Computed values

Crystal & Symmetry & System & Functional & Remark & Result \\
\hline
the gas-phase dissociative electron attachment e⁻ + 4-MeOC6H4NH2 → C6H6N (SMILES Nc1cc[c]cc1) + OCH3⁻ & - & parent molecule: 4-methoxyaniline & ωB97M-V//ωB97X-D3(BJ) & not checked against measurements & thermochemical threshold energy at 0 K 2.84 eV \\
reaction cyclo[C(CH2CH3)CH2CH2CHCH]* → EtCpH* + H* on Ru(10-15) & - & EtCpH: 1-ethylcyclopentadiene & harmonic transition-state theory on optB88-vdW//rev-vdW-DF2 & the same calculation in rev-vdW-DF2 missed its lab check on barriers & log10 of the forward rate constant in s⁻¹ (200 °C) 11.4; log10 of the forward rate constant in s⁻¹ (300 °C) 11.7; log10 of the forward rate constant in s⁻¹ (400 °C) 11.9; log10 of the backward rate constant in s⁻¹ (300 °C, per site at unit coverages) 6.8 \\
gaseous Ti(SH) & - & name: (sulfanyl)titanium & ωB97X-D3(BJ) & - & harmonic wavenumber (mode 1 of 3 in ascending order) 377 cm-1; harmonic wavenumber (mode 2 of 3 in ascending order) 458 cm-1; harmonic wavenumber (mode 3 of 3 in ascending order) 2709 cm-1 \\
methylated amorphous SiO2 (a model of SiOCH), with 2.8 Si-CH3 and 1.4 OH per nm² & - & reaction Ru(acac)2(CO)2 → Ru(acac)2(CO)* + CO (Ru(acac)2(CO)2 = bis(acetylacetonato)dicarbonylruthenium), 1.45 nm² cell & r²SCAN+rVV10 & one patch of a glass that a learned potential made; the slab may have a lower form & Bader charge of the reacting O atom at the transition state -1.67 e; Bader charge of the reacting Ru atom at the transition state 1.39 e; Bader charge of the reacting C atom at the transition state 1.18 e \\
AlN(0001) with 0.75 ML NH2 and 0.25 ML NH3 together capping every top Al atom & - & surface N atom (bonded to 2 H and Al, and to B of the adsorbate; donating 2 H bonds to N; 0.1 Å above the adsorbate-free surface's top heavy atom) beside intact adsorbed BF3, coverage 1.00 per nm² & r²SCAN ΔSCF on r²SCAN+rVV10 geometries & its lab check passed, but had no case like this; the slab has an unscreened polarization field & final-state (screening) part of the N 1s shift (relative to the substrate's own line) 0.99 eV \\
(11-21) Ni2Al3 surface & P-3m1 & outer planes as cut: Ni/Al/Al/Ni at depths of 0.0/0.4/0.9/1.3 Å, axes: 4.0 × 4.0 × 4.9 Å & optB88-vdW//rev-vdW-DF2 & not checked against measurements & work function 4.40 eV \\
Ge & - & hydrogen in an interstitial position (H_i), net spin 0 μB at charge +1 and 1 μB at charge 0 & HISS & one charge is never the lowest (negative U); such values missed their lab check & vertical emission energy if radiative (electron capture at charge +1) 0.11 eV; vertical photoionization energy (electron release from charge 0) 0.22 eV; vertical emission energy if radiative (hole capture at charge 0) 0.84 eV; vertical photoionization energy (hole release from charge +1) 0.95 eV \\
a-InGaZnO4 at a low density of 5.53 g/cm³ & - & Ga atom (neighbours O at 1.79, 1.85, 1.86 and 1.88 Å; nearest metal Ga at 2.99 Å; 2.33 Å from the defect) at interstitial H (charge +1; as a hydroxyl; nearest metals Ga at 2.3 Å, Zn at 2.6 Å, Zn at 2.7 Å, Ga at 2.9 Å and In at 3.1 Å) & r²SCAN ΔSCF & not checked against measurements; a learned potential made the glass; without the cell's charged background, about 0.2 eV higher per unit of positive charge & core-level Ga 2p binding-energy shift (relative to its element's mean in the defect-free film) 0.62 eV \\